Calculated properties

[DFT-PBEsol] TiNiSi2 (space group Cmcm): K0 = 159 GPa
[DFT-PBEsol] Co7Ni (space group Fm-3m, no. 225): K0 = 232 GPa